Computed values

crystal; space group; system; method; remark; result
bare Si(100), with buckled dimers (p(2×2)); -; "C atom (in C5H5; bonded to H and 2 C; C-C 1.36 to 1.47 Å; one of 2 alike) of the adsorbed product of the step MgCp2 → Mg(C5H5)* + C5H5*, coverage 0.85 per nm²"; PBEsol ΔSCF on r2SCAN+rVV10 geometries; "its lab check passed, but had no case like this; the product may have lower forms; less sure, as electrons probably drifted into a level that the hole pulls down"; core-level C 1s binding energy (from the vacuum level of the adsorbate-free surface, calibrated to one measured line) 289.55 eV
monoclinic ZrO2; P21/c; C on O's site next to Ti on Zr's site, charge +4, at a 3-fold site of O, C1 symmetry, local vibrational mode: the 2nd highest of 2, mainly a stretch of O-C; PBEsol at r2SCAN's lattice; "its lab check passed, but had no case like this; the structure may be metastable in r2SCAN"; harmonic wavenumber 1276 cm-1
W(110) (clean surface); -; "C atom (in C10H10Hf; bonded to H and 2 C, and to 2 W of the surface; one of 2 alike) of reacted HfCp2Me2 (split into C10H10Hf (on W) and 2 × CH3 (on W)), surface coverage 0.88 nm⁻²"; r2SCAN ΔSCF on r2SCAN+rVV10 geometries; "not checked against measurements; other products may be lower"; core-level C 1s binding-energy shift (relative to C bonded to H, 2 C and Hf in gaseous HfCp2Me2, after adding the adsorbate-free surface's work function) -0.72 eV
MoBr4 on the (110) surface of molybdenum precovered with 14.3 aluminum atoms per nm²; -; 1.12 nm² of surface per periodic cell; rev-vdW-DF2; it may split as it lands; "net Bader charge on the adsorbate -2.89 e; work function change on adsorption 0.13 eV; highest harmonic wavenumber of the adsorbate 221 cm-1"
As2Se3 in non-crystalline form; -; one Ar atom, at the minimum-energy site of one simulation cell, centre 2.85 Å from the closest atom of the guest-free glass, closest contact Ar···As = 3.40 Å; PBE0-D3(BJ) on r2SCAN+rVV10 geometries; "not checked against measurements; a learned potential made the glass"; solution energy (from the free gas, negative if bound) -0.08 eV
amorphous In-Ga oxide (In:Ga = 3:1); -; 108 O atoms, defect-free, quenched sample 7; r2SCAN; "not checked against measurements; a learned potential made the glass"; "mean initial-state O 1s binding-energy shift (of the 20 bonded to 2 In and 1 Ga, relative to the mean of all) -0.11 eV; mean initial-state O 1s binding-energy shift (of the 7 bonded to 2 In and 2 Ga, relative to the mean of all) 0.46 eV; mean initial-state O 1s binding-energy shift (of the 15 bonded to 3 In, relative to the mean of all) -0.35 eV; mean initial-state O 1s binding-energy shift (of the 24 bonded to 3 In and 1 Ga, relative to the mean of all) 0.10 eV; mean initial-state O 1s binding-energy shift (of the 30 bonded to 4 In, relative to the mean of all) 0.05 eV; mean initial-state O 1s binding-energy shift (of the 11 bonded to 1 In and 2 Ga, relative to the mean of all) 0.00 eV"
Al(N(CH3)2)F(ads) → AlF(ads) + N(CH3)2(ads) on D0₂₃ ZrAl3(110) (Al-terminated); -; -; RPBE//rev-vdW-DF2; this method puts whole depositions too far uphill; reaction energy (each species adsorbed separately) 0.08 eV
(101) face of alpha-cristobalite SiO2 carrying 4.9 hydroxyls per square nanometre as single silanols; -; "O atom (in C6H16O4V; bonded to H and V; accepting 2 H bonds from O, donating an H bond to O; one of 2 alike) of the adsorbed product of the step O-VO(OiPr)2* + H2O → O-V(OH)2(OiPr)2* (earlier: VO(OiPr)3 binds at O-H and loses OiPr as iPrOH), surface coverage 0.61 nm⁻²"; r2SCAN on r2SCAN+rVV10 geometries; the product may have lower forms; "Bader charge of O (ground state) -1.25 e; Bader charge of O (with the core hole, counting its charge) -0.81 e; adsorbate's gain of Bader electrons with the core hole (which overstates the charge transfer) 0.17; range of the initial-state O 1s shifts over the like atoms (highest less lowest) 0.27 eV"
tetragonal polymorph of Hf0.75Zr0.25O2 (P42/nmc) with germanium replacing 3.12% of the host cations; -; fully relaxed, single Hf23Zr8GeO64 SQS; r2SCAN; not checked against measurements; calculated band gap (counting any defect levels) 4.9 eV
H_fcc/Ru(0001) at θ_H = 1; -; "surface Ru atom (bonded to 3 H and 9 Ru, and to Si of the adsorbate; 0.1 Å above the adsorbate-free surface's top heavy atom) beside intact adsorbed SiH3(NEt2), surface coverage 0.99 nm⁻²"; PBEsol ΔSCF on r2SCAN+rVV10 geometries; its lab check passed, but had no case like this; "core-level Ru 3d5/2 binding energy (from the Fermi level, calibrated to one measured line) 279.75 eV; core-level Ru 3d5/2 binding-energy shift (relative to the substrate's own line) -0.25 eV"
Ta2AlC; P6_3/mmc, no. 194; vacancy-assisted sodium migration, replacing aluminum, with an aluminum-site vacancy as its partner; optB86b-vdW on r2SCAN geometries; not checked against measurements; solute-vacancy binding energy (positive if they attract) -0.12 eV
an O vacancy with added S near the interface of amorphous HfO2 on amorphous SiO2; -; 0.3 Å into the amorphous HfO2 from interface 1; HSE06; "one site in one model; the glass itself may hold the carrier; this method missed its lab check"; "transition level above valence band of amorphous HfO2 (0/-1) 5.14 eV; transition level above valence band of amorphous HfO2 (-1/-2) 5.43 eV"